Computed values

Sc2AlSi2 in Immm was studied in DFT (PBEsol), where its density equals 3.35 g/cm³ and its states at Fermi level equals 0.50 per eV per atom. Within DFT (PBEsol), orthorhombic Au2PdO4 in Cmmm is found to have a density of 9.15 g/cm³. trigonal NbTeSe in P3m1 was studied in r2SCAN meta-GGA, where its density equals 6.43 g/cm³, its energy above competing phases equals 56 meV/atom, its cohesive energy equals 4.47 eV/atom and its states at Fermi level equals 0.51 per eV per atom. tetragonal SnCuMg in P4/nmm was studied in DFT (PBEsol), where its density equals 6.01 g/cm³ and its states at Fermi level equals 0.28 per eV per atom. hexagonal BaReH9 (barium nonahydridorhenate) in P6_3/mmc was studied in r2SCAN meta-GGA, where its density equals 4.88 g/cm³, its energy above competing phases equals -118 meV/atom and its cohesive energy equals 3.13 eV/atom. In the lab, it shows a density of 4.86 g/cm³. paraelectric antimony sulfoiodide in Pnma was studied in r²SCAN+D4, where its density equals 5.08 g/cm³ and its energy above competing phases equals -33 meV/atom. In experiments on it, the density is 5.33 g/cm³ (308 K, X-ray). orthorhombic InPd2Tb2 in Immm was studied in r2SCAN meta-GGA, where its density equals 9.72 g/cm³, its energy above competing phases equals 55 meV/atom and its states at Fermi level equals 0.58 per eV per atom. Within r²SCAN+rVV10, tetragonal CdNaAs in P4/nmm is found to have a density of 5.02 g/cm³, an energy above competing phases of 25 meV/atom and a cohesive energy of 2.31 eV/atom.